## Nb2CoP [P21/m]
r2SCAN meta-GGA results
elastic constant C44: 151 GPa
elastic constant C55: 113 GPa
elastic constant C66: 130 GPa
elastic constant C15: -0.9 GPa
elastic constant C25: 4.2 GPa
elastic constant C35: -24.0 GPa

## Er3NiSi3 [C2/m, no. 12]
r2SCAN meta-GGA results
elastic constant C44: 83.7 GPa
elastic constant C55: 61.6 GPa
elastic constant C66: 75.5 GPa
elastic constant C15: -3.2 GPa
elastic constant C25: 2.9 GPa
elastic constant C35: 1.2 GPa

## CaYCu2 [Amm2, no. 38]
r2SCAN meta-GGA results
elastic constant C44: 22.3 GPa
elastic constant C55: 28.4 GPa
elastic constant C66: 24.0 GPa

## Cs3TiBr6 [C2/c, no. 15]
r2SCAN+U+rVV10 results
elastic constant C44: 8.9 GPa
elastic constant C55: 5.0 GPa
elastic constant C66: 3.9 GPa
elastic constant C15: -5.2 GPa
elastic constant C25: -0.8 GPa
elastic constant C35: -3.9 GPa

## HgZnTe2 [I-42d, no. 122]
r2SCAN+rVV10 results
elastic constant C11: 63.1 GPa
elastic constant C12: 40.2 GPa
elastic constant C13: 40.1 GPa
elastic constant C33: 61.7 GPa
elastic constant C44: 26.1 GPa
elastic constant C66: 26.5 GPa

## Sr2LaNbO6 [P21/c, no. 14]
r2SCAN meta-GGA results
elastic constant C46: 9.4 GPa

## Mn2P3O10 [P-1]
r2SCAN+U results
elastic constant C44: 21.1 GPa
elastic constant C55: 32.4 GPa
elastic constant C66: 25.0 GPa
elastic constant C14: 7.9 GPa
elastic constant C15: 1.0 GPa
elastic constant C16: 14.4 GPa

## BaPd6In4 [P-6m2, no. 187]
r2SCAN meta-GGA results
elastic constant C11: 130 GPa
elastic constant C12: 95.8 GPa
elastic constant C13: 81.9 GPa
elastic constant C33: 130 GPa
elastic constant C44: 23.7 GPa

## KC6O3NH2Cl2 [P-1, no. 2]
r2SCAN+rVV10 results
elastic constant C44: 5.2 GPa
elastic constant C55: 8.5 GPa
elastic constant C66: 9.9 GPa
elastic constant C14: -1.6 GPa
elastic constant C15: 0.2 GPa
elastic constant C16: 4.3 GPa

## ScCu3 [Pm-3n, no. 223]
r2SCAN meta-GGA results
remark: elastically unstable
elastic constant C11: 257 GPa
elastic constant C12: 56.9 GPa
elastic constant C44: -19.7 GPa

## CaMgSi [P-62m, no. 189]
r2SCAN meta-GGA results
elastic constant C11: 113 GPa
elastic constant C12: 20.9 GPa
elastic constant C13: 25.4 GPa
elastic constant C33: 111 GPa
elastic constant C44: 50.4 GPa

## Y2Co2GeSiC [Cm]
r2SCAN meta-GGA results
elastic constant C11: 238 GPa
elastic constant C12: 49.9 GPa
elastic constant C13: 56.1 GPa
elastic constant C22: 238 GPa
elastic constant C23: 104 GPa
elastic constant C33: 206 GPa